{"formula": "ScHf2N2", "sg": "Immm", "xc": "HSE06 hybrid DFT", "remark": "doubtful: it includes the strain energy of another functional's geometry", "enthalpy of formation [eV per atom]": -1.50}
{"formula": "tetragonal SrYZn", "sg": "No. 129", "xc": "AM05", "electronic DOS in a window of about ±0.2 eV centered on the Fermi energy [states/eV per atom]": 1.237}
{"formula": "tetragonal Sr2Cu2CdO2Se2", "sg": "No. 139", "case": "constrained to the Sr2Cu2ZnO2Se2 lattice", "xc": "r2SCAN meta-GGA", "electronic DOS in a window of about ±0.2 eV centered on the Fermi energy [states/eV per atom]": 0.016}
{"formula": "tetragonal LaGa6Al", "sg": "No. 123", "xc": "DFT (PBEsol)", "remark": "doubtful: the k-mesh, or the interpolation on it, may be too coarse", "electronic DOS in a window of about ±0.2 eV centered on the Fermi energy [states/eV per atom]": 0.382}
{"formula": "monoclinic Ca2MgN2", "sg": "No. 9", "xc": "DFT (PBEsol)", "remark": "doubtful", "average electronic part of the relative permittivity": 6.885, "directionally averaged long-wavelength refractive index": 2.624}
{"formula": "cubic CsRbTe", "sg": "No. 216", "xc": "r2SCAN meta-GGA", "average electron effective mass [m₀]": 0.33}
{"formula": "BaCaCu4Si4", "sg": "Cmmm", "xc": "HSE06 hybrid DFT", "remark": "without LO-TO splitting", "highest optical phonon frequency at Γ [1/cm]": 365}
{"formula": "tetragonal Nb2MoAu2", "sg": "No. 139", "xc": "DFT (PBEsol)", "lowest zone-center optical phonon frequency (negative if imaginary) [1/cm]": 101.2, "ab-plane electron-phonon resistivity at 300 K [uOhm cm]": 37.05, "300 K lattice-scattering resistivity along c [uOhm cm]": 24.46, "EPC constant λ": 0.434, "electron MFP at 300 K [nm]": 6.624}